Q: What does r2SCANh give for Ca2YNbO6 (P21/c)?
A: The net magnetic moment is 0.0 μB/atom.

Task: estimate the r2SCAN+rVV10 fit to orders, Monte Carlo result for NbVO4 (P2_12_12_1) (transition: Curie).
Answer: Curie temperature by the fit to orders 203 K